First-principles data

With r²SCAN+rVV10, we obtain for a free-standing (010) film of 6 cation layers cut from antipolar orthorhombic (Pbca) Hf0.5Zr0.5O2 (indexed on a 10.0 × 5.2 × 5.1 Å cell, Hf and Zr in alternate planes, with 5 H2O taken up on each face per 51 Å² cell) (remark: not checked against measurements) a surface stress along the cell's 5.06 Å edge (positive if tensile) of -1.99 N/m, a surface stress perpendicular to the cell's 5.06 Å edge (positive if tensile) of -0.41 N/m and a magnitude of the shear surface stress along the cell's 5.06 Å edge of 0.08 N/m.